Simulation summary

Within HSE06, the O-B pair (O_{i}–B_{Si}) in Si (lowest-energy configuration for each charge state) is found to have a shift of the defect formation energy on -1.5% hydrostatic volume change, q = -1, Fermi level pinned at the valence band maximum of -58 meV, a shift of the defect formation energy on +1.5% hydrostatic volume change, q = -1, Fermi level pinned at the valence band maximum of 54 meV, a change in defect formation energy at -2% biaxial strain in the (001) plane, most favorable orientation, charge state -1, Fermi level at the VBM of -208 meV, a change in defect formation energy at +2% biaxial strain in the (001) plane, most favorable orientation, charge state -1, Fermi level at the VBM of -97 meV, an E_form(ε = -1%) − E_form(ε = 0), uniaxial σ ∥ [110], q = -1, EF = EV, lowest-energy orientation of -154 meV and an E_form(ε = +1%) − E_form(ε = 0), uniaxial σ ∥ [110], q = -1, EF = EV, lowest-energy orientation of -74 meV.
Within HSE06, Al-site Li (Li_{Al}) in AlN (lowest-energy configuration for each charge state) (remark: not checked against measurements) is found to have a change in defect formation energy at -1.5% volumetric strain under hydrostatic deformation, charge state 0 of 84 meV, a change in defect formation energy at +1.5% volumetric strain under hydrostatic deformation, charge state 0 of -92 meV, a ΔE_form (-2% biaxial strain, (001) plane, q = 0) of 195 meV, a ΔE_form (+2% biaxial strain, (001) plane, q = 0) of -270 meV, a ΔE_form (-1% strain, uniaxial stress ∥ [100], q = 0, most stable orientation) of 23 meV and a ΔE_form (+1% strain, uniaxial stress ∥ [100], q = 0, most stable orientation) of -67 meV.
Within HSE06, the H-Mg pair (H_{i}–Mg_{Al}) in alpha-Al2O3 (lowest-energy configuration for each charge state) (remark: the supercell may bias an open shell's anisotropy; not checked against measurements) is found to have a shift of the defect formation energy on -1.5% hydrostatic volume change, q = +2, Fermi level pinned at the valence band maximum of 241 meV, a shift of the defect formation energy on +1.5% hydrostatic volume change, q = +2, Fermi level pinned at the valence band maximum of -243 meV, an E_form(ε_biax = -2%) − E_form(ε_biax = 0), (001) plane, q = +2, EF = EV of 618 meV, an E_form(ε_biax = +2%) − E_form(ε_biax = 0), (001) plane, q = +2, EF = EV of -223 meV, an E_form(ε = -1%) − E_form(ε = 0), uniaxial σ ∥ [100], q = +2, EF = EV, lowest-energy orientation of 104 meV and an E_form(ε = +1%) − E_form(ε = 0), uniaxial σ ∥ [100], q = +2, EF = EV, lowest-energy orientation of -50 meV.
The N-N pair (N_{i}–N_{i}) in baddeleyite-type HfO2 (lowest-energy configuration for each charge state) was studied in HSE06 (remark: not checked against measurements), where its change in defect formation energy at -1.5% volumetric strain under hydrostatic deformation, charge state 0 equals 234 meV, its change in defect formation energy at +1.5% volumetric strain under hydrostatic deformation, charge state 0 equals -214 meV, its ΔE_form (-2% biaxial strain, (001) plane, q = 0) equals 236 meV, its ΔE_form (+2% biaxial strain, (001) plane, q = 0) equals -244 meV, its ΔEf (q = 0) at -1% strain under uniaxial stress along [100] equals 43 meV and its ΔEf (q = 0) at +1% strain under uniaxial stress along [100] equals -37 meV.
Within HSE06, interstitial Si (Si_{i}) in 4H-SiC (lowest-energy configuration for each charge state) (remark: a charge isn't stable at this strain; not checked against measurements) is found to have a shift of the defect formation energy on -1.5% hydrostatic volume change, q = -2, Fermi level pinned at the valence band maximum of 466 meV, an E_form(ε_biax = -2%) − E_form(ε_biax = 0), (001) plane, q = -2, EF = EV of 989 meV and an E_form(ε = -1%) − E_form(ε = 0), uniaxial σ ∥ [100], q = -2, EF = EV, lowest-energy orientation of -54 meV.
The vacancy-F pair (v_{Si}–F_{O}) in low quartz (SiO2) (lowest-energy configuration for each charge state) was studied in HSE06 (remark: the supercell may bias an open shell's anisotropy; not checked against measurements), where its change in defect formation energy at -1.5% volumetric strain under hydrostatic deformation, charge state 0 equals -1 meV, its change in defect formation energy at +1.5% volumetric strain under hydrostatic deformation, charge state 0 equals -2 meV, its ΔE_form (-2% biaxial strain, (001) plane, q = 0) equals 103 meV, its ΔE_form (+2% biaxial strain, (001) plane, q = 0) equals -185 meV, its ΔE_form (-1% strain, uniaxial stress ∥ [100], q = 0, most stable orientation) equals -6 meV and its ΔE_form (+1% strain, uniaxial stress ∥ [100], q = 0, most stable orientation) equals -65 meV.
O on N's site next to Si on N's site in β-Si3N4 (space group P63/m) (in its lowest form at each charge) was studied in HSE06 (remark: the supercell may bias an open shell's anisotropy; not checked against measurements), where its shift of the defect formation energy on -1.5% hydrostatic volume change, q = -1, Fermi level pinned at the valence band maximum equals 392 meV, its shift of the defect formation energy on +1.5% hydrostatic volume change, q = -1, Fermi level pinned at the valence band maximum equals -403 meV, its E_form(ε_biax = -2%) − E_form(ε_biax = 0), (001) plane, q = -1, EF = EV equals 297 meV, its E_form(ε = -1%) − E_form(ε = 0), uniaxial σ ∥ [100], q = -1, EF = EV, lowest-energy orientation equals -35 meV and its E_form(ε = +1%) − E_form(ε = 0), uniaxial σ ∥ [100], q = -1, EF = EV, lowest-energy orientation equals -115 meV.
Within HSE06, Tc on In's site in bixbyite In2O3 (space group Ia-3) (in its lowest form at each charge) (remark: the supercell may bias an open shell's anisotropy; not checked against measurements) is found to have a shift of the defect formation energy on -1.5% hydrostatic volume change, q = +2, Fermi level pinned at the valence band maximum of -62 meV, a shift of the defect formation energy on +1.5% hydrostatic volume change, q = +2, Fermi level pinned at the valence band maximum of 58 meV, a change in defect formation energy at -2% biaxial strain in the (001) plane, most favorable orientation, charge state +2, Fermi level at the VBM of -36 meV, a change in defect formation energy at +2% biaxial strain in the (001) plane, most favorable orientation, charge state +2, Fermi level at the VBM of 114 meV, an E_form(ε = -1%) − E_form(ε = 0), uniaxial σ ∥ [110], q = +2, EF = EV, lowest-energy orientation of -7 meV and an E_form(ε = +1%) − E_form(ε = 0), uniaxial σ ∥ [110], q = +2, EF = EV, lowest-energy orientation of 16 meV.
Within HSE06, the H-Mg pair (H_{i}–Mg_{Hf}) in ordered Hf0.5Zr0.5O2 (space group #7) (ordered alloy, ground-state structure in each charge state) (remark: not checked against measurements) is found to have a shift of the defect formation energy on -1.5% hydrostatic volume change, q = -1, Fermi level pinned at the valence band maximum of 36 meV, a shift of the defect formation energy on +1.5% hydrostatic volume change, q = -1, Fermi level pinned at the valence band maximum of -43 meV, an E_form(ε_biax = -2%) − E_form(ε_biax = 0), (001) plane, q = -1, EF = EV of -29 meV, an E_form(ε_biax = +2%) − E_form(ε_biax = 0), (001) plane, q = -1, EF = EV of -41 meV, a formation energy change ΔE_form at the VBM for defect charge -1 (uniaxial stress ∥ [100], -1% strain) of -18 meV and a formation energy change ΔE_form at the VBM for defect charge -1 (uniaxial stress ∥ [100], +1% strain) of 10 meV.